Relaxed structures from a DFT study of the step Ge-H* + SiMe3(NMe2) → Ge-SiMe3* + HNMe2 on Ge(111), with one H on each top Ge atom

They can include metastable forms, forms that only their symmetry keeps from distorting, and reference structures, such as a clean host or a free molecule. Many lattices were held, and may come from another functional. Learned potentials proposed many of the starting structures, and made any amorphous part.

A slab (3 C, 54 Ge, 26 H and 1 Si atoms), relaxed in r2SCAN+rVV10 with the first 27 atoms held:
84
Lattice="11.9997 0 0 -5.9999 10.3921 0 0 0 23" pbc="T T F"
H 0 0 4.75
H 4 0 4.75
H 8 0 4.75
H -2 3.464 4.75
H 2 3.464 4.75
H 6 3.464 4.75
H -4 6.928 4.75
H 0 6.928 4.75
H 4 6.928 4.75
Ge 0 0 6.291
Ge 4 0 6.291
Ge 8 0 6.291
Ge -2 3.464 6.291
Ge 2 3.464 6.291
Ge 6 3.464 6.291
Ge -4 6.928 6.291
Ge 0 6.928 6.291
Ge 4 6.928 6.291
Ge 0 2.309 7.108
Ge 4 2.309 7.108
Ge 8 2.309 7.108
Ge -2 5.773 7.108
Ge 2 5.773 7.108
Ge 6 5.773 7.108
Ge -4 9.237 7.108
Ge 0 9.237 7.108
Ge 4 9.237 7.108
Ge 0.002 2.31 9.549
Ge 4 2.31 9.548
Ge 7.996 2.317 9.549
Ge 2 5.772 9.548
Ge -0.004 9.229 9.549
Ge 4.012 9.237 9.549
Ge -2.004 5.772 9.555
Ge 6.003 5.777 9.555
Ge -3.995 9.234 9.555
Ge 6.001 1.147 10.354
Ge 2.003 1.153 10.372
Ge 9.997 1.158 10.354
Ge 0 4.617 10.372
Ge 4.002 4.619 10.371
Ge 7.999 4.622 10.394
Ge -2.001 8.075 10.395
Ge 2.009 8.085 10.352
Ge 6.01 8.082 10.393
Ge 6 1.142 12.79
Ge 2.005 1.154 12.816
Ge 9.997 1.163 12.79
Ge 0.003 4.617 12.817
Ge 4.004 4.618 12.816
Ge 2.018 8.085 12.788
Ge 6.033 8.077 12.849
Ge 7.994 4.643 12.851
Ge -2.014 8.062 12.851
Ge -0.008 0.017 13.585
Ge 5.996 3.441 13.586
Ge 2.006 3.462 13.601
Ge 9.999 3.464 13.602
Ge 0.031 6.931 13.585
Ge 4.011 6.932 13.598
Ge -1.993 10.385 13.601
Ge 2.007 10.391 13.583
Ge -3.995 6.926 13.745
H 4.027 0.022 15.148
H -0.051 0.1 15.124
H -1.982 3.431 15.149
H 5.948 3.358 15.124
H 0.129 6.926 15.13
H 2.009 10.388 15.136
H 2.009 3.461 15.153
H 3.978 6.93 15.152
Si -3.996 6.925 16.156
H 5.93 5.548 16.392
H -1.771 5.813 16.404
H -4.148 9.408 16.398
H 7.379 4.545 16.54
H -1.622 7.57 16.533
H 6.256 8.658 16.53
C 6.948 5.518 16.789
C -2.251 6.715 16.791
C -4.688 8.542 16.788
H 6.884 5.588 17.881
H -2.28 6.638 17.885
H -4.606 8.559 17.881

A slab (3 C, 54 Ge, 26 H and 1 Si atoms), relaxed in rev-vdW-DF2 with the first 27 atoms held:
84
Lattice="11.9997 0 0 -5.9999 10.3921 0 0 0 23" pbc="T T F"
H 0 0 4.75
H 4 0 4.75
H 8 0 4.75
H -2 3.464 4.75
H 2 3.464 4.75
H 6 3.464 4.75
H -4 6.928 4.75
H 0 6.928 4.75
H 4 6.928 4.75
Ge 0 0 6.291
Ge 4 0 6.291
Ge 8 0 6.291
Ge -2 3.464 6.291
Ge 2 3.464 6.291
Ge 6 3.464 6.291
Ge -4 6.928 6.291
Ge 0 6.928 6.291
Ge 4 6.928 6.291
Ge 0 2.309 7.108
Ge 4 2.309 7.108
Ge 8 2.309 7.108
Ge -2 5.773 7.108
Ge 2 5.773 7.108
Ge 6 5.773 7.108
Ge -4 9.237 7.108
Ge 0 9.237 7.108
Ge 4 9.237 7.108
Ge 0.007 2.309 9.581
Ge 3.999 2.311 9.581
Ge 7.994 2.32 9.583
Ge -2.004 5.769 9.589
Ge 2.003 5.768 9.582
Ge 6.004 5.779 9.589
Ge -3.993 9.232 9.589
Ge -0.006 9.223 9.583
Ge 4.017 9.236 9.583
Ge 6.001 1.142 10.417
Ge 2.006 1.15 10.444
Ge 9.997 1.16 10.417
Ge 0.002 4.616 10.444
Ge 4.006 4.619 10.444
Ge 2.013 8.083 10.416
Ge 7.998 4.625 10.471
Ge -2.002 8.07 10.472
Ge 6.014 8.081 10.472
Ge 2.005 1.147 12.921
Ge 5.995 1.136 12.883
Ge 9.997 1.167 12.883
Ge 0.003 4.613 12.92
Ge 4.009 4.614 12.921
Ge 2.023 8.084 12.882
Ge 7.993 4.649 12.962
Ge -2.024 8.053 12.963
Ge 6.047 8.074 12.963
Ge 11.986 0.018 13.712
Ge 5.999 3.43 13.711
Ge 2.008 3.458 13.742
Ge 9.998 3.462 13.729
Ge 0.035 6.931 13.717
Ge 4.014 6.931 13.736
Ge -1.992 10.378 13.729
Ge 2.007 10.39 13.711
Ge -3.993 6.922 13.916
H 4.034 0.022 15.293
H -0.058 0.105 15.266
H 5.951 3.342 15.266
H -1.976 3.423 15.292
H 2.011 3.457 15.317
H 0.146 6.927 15.283
H 3.974 6.929 15.313
H 2.011 10.386 15.286
Si -3.992 6.921 16.354
H 5.893 5.581 16.617
H -1.774 5.761 16.621
H -4.097 9.423 16.615
H 7.332 4.535 16.735
H -1.588 7.531 16.734
H 6.277 8.698 16.73
C 6.925 5.523 16.997
C -2.24 6.684 16.999
C -4.663 8.558 16.995
H 6.884 5.592 18.1
H -2.279 6.618 18.101
H -4.586 8.56 18.097

A slab (3 C, 54 Ge, 26 H and 1 Si atoms), relaxed in PBEsol with the first 27 atoms held:
84
Lattice="11.9997 0 0 -5.9999 10.3921 0 0 0 23" pbc="T T F"
H 0 0 4.75
H 4 0 4.75
H 8 0 4.75
H -2 3.464 4.75
H 2 3.464 4.75
H 6 3.464 4.75
H -4 6.928 4.75
H 0 6.928 4.75
H 4 6.928 4.75
Ge 0 0 6.291
Ge 4 0 6.291
Ge 8 0 6.291
Ge -2 3.464 6.291
Ge 2 3.464 6.291
Ge 6 3.464 6.291
Ge -4 6.928 6.291
Ge 0 6.928 6.291
Ge 4 6.928 6.291
Ge 0 2.309 7.108
Ge 4 2.309 7.108
Ge 8 2.309 7.108
Ge -2 5.773 7.108
Ge 2 5.773 7.108
Ge 6 5.773 7.108
Ge -4 9.237 7.108
Ge 0 9.237 7.108
Ge 4 9.237 7.108
Ge 0.003 2.309 9.558
Ge 4 2.31 9.558
Ge 7.997 2.319 9.562
Ge -2.002 5.772 9.563
Ge 2.002 5.771 9.558
Ge 6.003 5.777 9.563
Ge -3.995 9.233 9.562
Ge -0.005 9.228 9.562
Ge 4.013 9.236 9.562
Ge 6.002 1.147 10.378
Ge 2.005 1.151 10.391
Ge 9.998 1.158 10.377
Ge 0.002 4.616 10.39
Ge 4.004 4.618 10.391
Ge 8 4.627 10.417
Ge -2.002 8.073 10.416
Ge 2.01 8.084 10.377
Ge 6.013 8.079 10.416
Ge 2.005 1.149 12.844
Ge 5.997 1.143 12.825
Ge 10 1.163 12.824
Ge 0.001 4.615 12.844
Ge 4.007 4.615 12.844
Ge 2.017 8.083 12.824
Ge 7.995 4.651 12.884
Ge -2.025 8.056 12.883
Ge 6.044 8.071 12.882
Ge -0.006 0.01 13.62
Ge 6.001 3.442 13.622
Ge 2.005 3.46 13.637
Ge 9.998 3.464 13.633
Ge 0.024 6.93 13.622
Ge 4.014 6.929 13.634
Ge -1.995 10.38 13.633
Ge 2.005 10.391 13.622
Ge -3.993 6.923 13.82
H 4.017 0.015 15.19
H -0.032 0.072 15.171
H -1.977 3.44 15.189
H 5.963 3.382 15.172
H 2.009 3.457 15.203
H 0.102 6.921 15.184
H 3.988 6.92 15.203
H 2.009 10.388 15.188
Si -3.992 6.922 16.248
H 5.889 5.603 16.504
H -1.791 5.747 16.512
H -4.077 9.417 16.504
H 7.321 4.541 16.593
H -1.587 7.518 16.594
H 6.288 8.707 16.589
C 6.923 5.529 16.88
C -2.245 6.681 16.883
C -4.658 8.558 16.878
H 6.89 5.576 17.984
H -2.271 6.633 17.988
H -4.603 8.563 17.983
